Calculated properties

1. Hf₅O₂N₅ [C2/m, No. 12]: r2SCAN meta-GGA formation energy -2.32 eV/atom
2. titanium indium carbide Ti₃In₂C₂ [P-3m1, No. 164], (0001) surface: r2SCAN meta-GGA surface energy 0.64 J/m2
3. YLaTeO₆ [P2₁2₁2₁, No. 19]: r2SCAN meta-GGA elongation of the equilibrium shape 1.1, flatness of the equilibrium shape 1, share of the equilibrium shape on its main form of face 26 %, mean surface energy of the equilibrium shape 1.09 J/m², formation energy of a 5 nm particle -2.614 eV per atom, sphericity of the equilibrium shape 0.94
4. HfZr4N6 [Cmcm], (025) surface: r2SCAN meta-GGA surface energy 1.79 J/m2
5. MnGe₂O₆ [P4₂/mnm, No. 136]: r2SCAN meta-GGA theoretical band gap 1.73 eV
6. Zr₂W₃Re intermetallic [Pmma, No. 51]: r2SCAN meta-GGA net magnetic moment 0.00 μB/atom
7. Ba4ZrSe6 [R-3c], K on Ba's site: r²SCAN, against HSE06's band edges defect's acceptor level, above the valence-band top 0.37 eV, defect's deepest level, from the nearer band edge 0.37 eV, peak energy of the acceptor's emission 1.43 eV, defect's classical barrier to capture 0.99 eV
8. calcium polonide (CaPo) [P6₃/mmc, No. 194], H in an interstitial position: the study of a defect (r²SCAN, against HSE06's band edges) defect's formation energy in mid-gap, under the growth that favours it 1.87 eV
9. actinium hafnium niobium nitride AcHf₂NbN₄ [R-3m, No. 166]: r2SCAN meta-GGA mean surface energy of the equilibrium shape 1.14 J/m², flatness of the equilibrium shape 1.17, elongation of the equilibrium shape 1, sphericity of the equilibrium shape 0.87, formation energy of a 5 nm particle -1.396 eV per atom
10. CsCu₇ intermetallic [P-3m1, No. 164]: r²SCAN+rVV10 density 5.41 g/cm³, energy above competing phases 74 meV/atom, cohesive energy 3.64 eV/atom, states at Fermi level 0.37 per eV per atom
11. copper beryllium gallium telluride CuBe₂GaTe₄ [I-4, No. 82], H in an interstitial position: the study of a defect (r²SCAN+rVV10, against HSE06's band edges) defect's formation energy in mid-gap, under the growth that favours it 2.04 eV
12. Ca3MgGa6O12(O2) [Cm]: HSE06 hybrid DFT theoretical least direct gap 4.16 eV, density 3.61 g/cm³